First-principles data

La$_{6}$MgIn [Fm$\bar{3}$m] by linear response in PBEsol -> electron-phonon coupling constant λ 1.27
Sc6O5N [P-3m1] by linear response in PBEsol -> electron-phonon coupling constant λ 0.67